Calculated properties

BLYP predicts that Mn2IrCo3Ga2 (space group P-4m2) (remark: doubtful: it includes the strain energy of another functional's geometry) has a heat of formation of -0.16 eV atom⁻¹.
DFT (LDA) gives BaSrHgGe (space group P-43m) (remark: doubtful: it includes the strain energy of another functional's geometry) a heat of formation of -0.53 eV atom⁻¹.
AM05 predicts that monoclinic Zn2Pd3AgCa4 (space group #5) (remark: doubtful: it includes the strain energy of another functional's geometry) has a heat of formation of -0.53 eV atom⁻¹.
PET-OMAD-S (machine-learned potential) gives rhombohedral AlGa3BN5 (space group #160) a heat of formation of -0.72 eV atom⁻¹.
DFT-HSE06 gives monoclinic Ru2Ta2SiGe (space group #6) a heat of formation of -0.33 eV atom⁻¹.
DFT-r2SCAN gives triclinic SnAg2BeTe4 (space group #1) a heat of formation of -0.20 eV atom⁻¹.
r²SCAN+D3(BJ) gives trigonal VTaSnS6 (space group #162) (remark: not the ground state; doubtful) a heat of formation of -0.91 eV atom⁻¹.
OFR2 predicts that monoclinic ZnCaAs (space group #12) has a heat of formation of -0.82 eV atom⁻¹.